| formula | symmetry | theory | remark | enthalpy of formation [eV/atom] |
|---|---|---|---|---|
| CsBiO2 | P4mm, No. 99 | MACE-MPA-0 (machine-learned potential) | - | -1.2 |
| AlNbO4 | P21 | MACE-MPA-0 (machine-learned potential) | - | -2.8 |
| In2GaAs3 | P3m1 | DFT-LDA | doubtful: it includes the strain energy of another functional's geometry | -0.2 |
| TaCrN2 | P-6m2, No. 187 | PET-OMat-S (machine-learned potential) | not the ground state | -0.8 |